CaSnO3 (R-3), Gd substituting for Ca, 12.5% Gd | PBEsol (remark: doubtful) | total spin moment ms of the cell: 6.963 Bohr magnetons | max. atomic spin moment ms: 6.806 Bohr magnetons
Ti3MnRh2 (P4/mmm), neutral Ti vacancy (8-fold site), 24-atom cell, from the pure elements | PBEsol | formation energy: 1.92 eV
Mg3SiO (Imma) | r2SCAN | heat of formation: -1.14 eV/atom
Al3PO7 (R3m), Va_{O} (q = 0) center (4-fold site), 33-atom cell, from the pure elements | PBEsol (remark: doubtful: two programs disagree under PBEsol) | formation energy: 5.42 eV
Sn3Au2Pt (R-3c) | HSE03 | density of states within about 0.4 eV of the Fermi energy: 0.308 states/eV per atom
Ni2SrF6 (P-31m) | HSE06 | heat of formation: -3.02 eV/atom
Sn2Ni3Zr2 (R3m), Va_{Sn} (q = 0) center (7-fold site), 28-atom cell | r2SCAN+SOC | density of states within about 0.4 eV of the Fermi energy: 0.469 states/eV per atom
YCa4Se5 (I4/mmm), (001) facet, 14.6 Å film | HSE06 | calculated band gap: 0.00 eV